Simulation summary

amorphous InGaZnO4 of low density (4.75 g/cm³), O atom (bonded to 3 In and 1 Ga; 3.59 Å from the defect) at interstitial H (charge -1; as a hydroxyl; nearest metals In at 2.7 Å, In at 2.8 Å, In at 2.8 Å, Ga at 2.8 Å and Ga at 2.9 Å) by DFT-r2SCAN (remark: such values missed their lab check; a learned potential made the glass; it may ionize in a larger cell; metals trap two of the electrons, and in HSE06 such forms are almost never as stable as charge +1; includes a lasting rearrangement of the glass; the sign means little, as η is near 1) -> ¹⁷O QCC (C_Q) 0.82 MHz, electric field gradient asymmetry parameter 0.93